Simulation summary

Compound, Space group, System, Functional, ¹³C Fermi contact term a [MHz], ¹³C anisotropic hyperfine parameter b (A∥ = a + 2b) [MHz], Voronoi atomic spin population ρ [electrons]
4H-SiC, "P6₃mc, no. 186", "pair made of a substitutional P impurity at the Si site and a Si vacancy defect, 4H polytype, charge -2, spin 1/2, on the hexagonal site of Si and the quasi-cubic site of Si, about C1 symmetry, nucleus: C with 3 Si at 1.78 to 1.79 Å, 3.38 Å from the atom with the most spin", PBEsol on HSE06 geometries, 33.0, 18.4, 0.208